[r2SCAN] Bi5SbO8S (space group P1) (remark: doubtful: the cell and its end members may not have kept one structure): alloy formation enthalpy from the R-3 parent compounds Bi6O8S and Sb6O8S = -7.533 meV atom⁻¹